Calculated properties

amorphous InGaZnO4, O atom (bonded to 3 Ga; 2.86 Å from the defect) at interstitial H (charge -1; as H on metal; nearest metals Zn at 1.7 Å, Ga at 1.7 Å, Zn at 2.7 Å, Ga at 3.2 Å and Ga at 3.2 Å) by DFT (r2SCAN) (remark: not checked against measurements; a learned potential made the glass; usually not the lowest form at this charge; without the cell's charged background, about 0.2 eV higher per unit of positive charge; with the core hole its sign may differ) → initial-state O 1s binding energy relative to the average for oxygen in the defect-free film 0.04 eV, O 1s binding energy shift in the initial-state approximation, relative to the same atom without the defect -0.41 eV